formula  space group  system  method  remark  result
non-defect Al-O bond near the interface of a-SiO2 covered by a-Al2O3  -  0.6 Å into the amorphous Al2O3 from interface 1, total charge 0, reaction: among the atoms of Al-O + HF, a step that breaks Al-O, Al-O, Al-F and O-H and forms Al-F, Al-F, O-H and O-H  RPBE  one path at one site in one model; not checked against measurements  E_FS − E_IS 0.10 eV
amorphous multicomponent oxide with In, Ga and Zn cations in a mole ratio of 10:1:1  -  O vacancy holding one H (charge 0; as H on metal; the missing O was bonded to 4 In; nearest metals In at 1.9 Å, In at 2.0 Å, In at 2.5 Å, In at 2.9 Å and In at 4.1 Å)  LAK on r²SCAN geometries  not checked against measurements; a learned potential made the glass; it may ionize in a larger cell; this form is never the stable one in HSE06  In, Ga and H hyperfine-induced ESR width (SD of the full spectrum about its centre) 262.3 mT; rms EPR linewidth ΔB_rms (whole pattern, In, Ga and H hyperfine structure, top-contributing nucleus left out) 183.5 mT; participation ratio P of the spin distribution (~180-atom cell, whole cell = 1) 0.058
β-Si3N4  P63/m  boron incorporated on the silicon sublattice paired with germanium incorporated on the silicon sublattice, charge 0, spin 1/2, about Cs symmetry, nucleus: N with 3 Si at 1.74 to 1.75 Å, 2.81 Å from the atom with the most spin, mean of 2 alike  hybrid DFT (HSE06)  -  p contribution to the site's PAW-sphere spin magnetisation 0.059 electrons
amorphous multicomponent oxide with In, Ga and Zn cations in a mole ratio of 1:1:4  -  nearest metal to an H on metal at an O vacancy holding two H (charge 0)  HSE06 on r²SCAN geometries  such values missed their lab check; a learned potential made the glass; some sites include a lasting rearrangement of the glass  maximum magnitude of C_Q(⁷¹Ga) over 4 such Ga sites 19.7 MHz; 1σ dispersion of the absolute quadrupole coupling constant C_Q of gallium-71 over 4 sites occupied by gallium 6.1 MHz
the reaction CH3CH2OH* → CH3CH2O* + H* on Mo(110) precovered with 5.3 I per nm²  -  1.12 nm² cell  harmonic transition-state theory on optB88-vdW//rev-vdW-DF2  the same calculation in rev-vdW-DF2 missed its lab check on clean surfaces' barriers; the layer rearranges into a higher form than its reference, and a lower one may exist  log10 k_fwd (s⁻¹) at 200 °C 8.9; log10 k_fwd (s⁻¹) at 300 °C 9.6; log10 k_fwd (s⁻¹) at 400 °C 10.1; log10 of the site-normalized backward rate constant in s⁻¹ at unit coverages, 300 °C 1.4
uncovered (111) face of iridium  -  C atom (in C7H9Ru; bonded to H, 2 C and Ru; one of 4 alike) of the adsorbed product of the step Ru(EtCp)2 → Ru(EtCp)* + EtCp*, surface coverage 0.98 nm⁻²  r²SCAN on r²SCAN+rVV10 geometries  the product may have lower forms  initial-state Bader charge of C (no core hole) -0.15 e; net Bader charge of the core-ionized carbon atom, core-hole charge included -1.23 e; ΔN_Bader of the adsorbate (core-hole state minus ground state, overestimates charge transfer) 0.87; range of initial-state C 1s core-level shifts among like atoms (max − min) 0.06 eV
Pt on W's site in amorphous Ni55W45  -  mean over sites  PBEsol on r²SCAN geometries  the same calculation in r2SCAN missed its lab check; a learned potential made the glass; only 1 site gave a value; sites were chosen for an easy hop of the host's atom  difference in vacancy-mediated diffusion activation energy from W self-diffusion, taken as barrier difference less vacancy binding energy -0.52 eV
Si(110) with one H on every top Si atom and 9.6 per nm² of further H added  -  recoil ejection of H from the surface, outward normal impulse on an outermost hydrogen atom bound to 1 surface silicon atom, 1.25 nm² simulation cell at 0 K  HSE06 on r²SCAN geometries  the same calculation in r2SCAN missed its lab check on differences between elements' cohesive energies  neutral H removal energy at frozen geometry 3.71 eV